We ran CHGNet 0.3.0 (machine-learned potential) on AlGd$_3$C (Pm$\bar{3}$m) (biaxial ε$_∥$ = +0.5%, (001) plane) and found that its strain energy is 0.469 meV/atom and its mean in-plane normal stress in the tension-positive convention is 0.583 GPa.
We ran PET-OMat-S (machine-learned potential) on Ge2SiN4 (R3m) (-0.75% biaxial strain in the (0001) plane) and found that its strain energy is 2.204 meV/atom and its mean in-plane normal stress in the tension-positive convention is -4.977 GPa.
When ZrGeSi2O8 (I-4) (+1.5% biaxial strain in the (001) plane, other dimensions held) is calculated with rigid-ion Morse (force field), the strain energy is 9.241 meV/atom and the mean in-plane normal stress in the tension-positive convention is 9.659 GPa.
We ran MACE-MPA-0 (machine-learned potential) on zeta phase Zn$_{13}$Fe (biaxial ε$_∥$ = +2%, (001) plane) and found that its strain energy is 4.035 meV/atom and its mean in-plane normal stress in the tension-positive convention is 2.152 GPa.
We ran GGA-PBE on ordered NbAs$_{0.5}$P$_{1.5}$ (Cm) (uniaxial [001] strain of -0.75%) and found that its strain energy is 0.732 meV/atom and its uniaxial stress (tension positive) is -1.872 GPa.
When Co$_3$Rh$_3$Ru$_2$ (P3m1) (biaxial ε$_∥$ = +1%, (0001) plane) is calculated with PET-OMat-S (machine-learned potential), the strain energy is 3.561 meV/atom and the mean in-plane normal stress in the tension-positive convention is 4.283 GPa.
We ran PET-MAD-S 1.6 (machine-learned potential) on W$_6$Nb (Fmmm) (uniaxial [100] strain of -1%) and found that its strain energy is 1.511 meV/atom and its uniaxial stress (tension positive) is -2.997 GPa.
We ran SevenNet-l3i5+D3(BJ) (machine-learned potential) on 3R-WS2 (R3m) (-2% biaxial strain in the (10-10) plane) and found that its strain energy is 5.479 meV/atom and its mean in-plane normal stress in the tension-positive convention is -2.620 GPa.
When GeSi2 (Cm) (-2% uniaxial strain along [010]) is calculated with Tersoff (force field), the strain energy is 3.731 meV/atom and the uniaxial stress (tension positive) is -2.825 GPa.
We ran r²SCAN on Ga$_4$In$_2$As$_5$Sb (P3m1) (uniaxial [11$\bar{2}$0] strain of -2%) and found that its strain energy is 3.153 meV/atom and its uniaxial stress (tension positive) is -1.952 GPa.
We ran PET-OMat-S+D3(BJ) (machine-learned potential) on a 2D slab of SnHfSe$_2$S$_2$ (uniaxially strained in-plane by -1.6%, normal to a shortest lattice vector) and found that its strain energy is 1.781 meV/atom and its uniaxial membrane stress (negative in compression) is -0.897 N/m.
When ZnSiN2 (P3m1) (+1.5% biaxial strain in the (0001) plane, other dimensions held) is calculated with LAK, the strain energy is 5.819 meV/atom and the mean in-plane normal stress in the tension-positive convention is 6.375 GPa.